Simulation summary

## Mn₄FeCo₃ (Immm)
r²SCAN results
net spin moment: 0.00 μB/atom

## Li₄MnFe₃(BO₃)₄ (P1)
r²SCAN results
net spin moment: 0.00 μB/atom

## ScInTe3 (R3m)
r²SCAN+rVV10 results
net spin moment: 0.00 μB/atom

## Ti3TlBi5 (P6/mmm)
r²SCAN+rVV10 results
net spin moment: 0.00 μB/atom

## CoHPO₃·H₂O (Pca2₁)
r²SCAN+U+rVV10 results
net spin moment: 0.00 μB/atom

## Gd₅Pt₃ (P6₃/mcm)
r²SCAN results
net spin moment: 4.75 μB/atom

## CaAuSb (P6₃mc)
r²SCAN results
net spin moment: 0.00 μB/atom

## Ca3Pd7B2 (R-3m)
r²SCAN results
net spin moment: 0.00 μB/atom

## GeMoO₄ (I4₁md)
r²SCAN0 results
net spin moment: 0.33 μB/atom

## Ag₂B₂TeSe₃ (C2)
HSE06 results
net spin moment: 0.00 μB/atom

## orthorhombic perovskite NaOsO₃
r²SCAN results
net spin moment: 0.00 μB/atom

## Ca₂RhO₄ (Cmce)
r²SCAN results
remark: the magnetic order is undecided
net spin moment: 0.14 μB/atom

## La₄Ge₂Bi (I4̄2d)
r²SCAN results
remark: the magnetic order is undecided
net spin moment: 0.10 μB/atom

## Ti2PbC (P63/mmc)
r²SCAN results
net spin moment: 0.00 μB/atom

## Er3Co2Ga4 (P-6)
r²SCAN results
remark: 4f moments left out; the magnetic order is undecided
net spin moment: 0.09 μB/atom

## Ba3(PO4)2 (R-3m)
r²SCAN results
net spin moment: 0.00 μB/atom